Simulation summary

NbC (space group Fm-3m), N trapped at a vacancy of C, N next to 6 Nb by RPBE on rescaled r²SCAN geometries (remark: not checked against measurements) => Eb of interstitial N to the vacancy (no ZPE, Eb > 0 for attraction) 4.51 eV, Eb(N–vacancy) for interstitial N (positive = bound, incl. r²SCAN ZPE) 4.54 eV
HfB2 (space group P6/mmm, No. 191), N bound to the Hf vacancy, N next to 2 B by PBEsol on rescaled r²SCAN geometries (remark: not checked against measurements) => Eb of interstitial N to the vacancy (no ZPE, Eb > 0 for attraction) 1.17 eV, Eb(N–vacancy) for interstitial N (positive = bound, incl. r²SCAN ZPE) 1.19 eV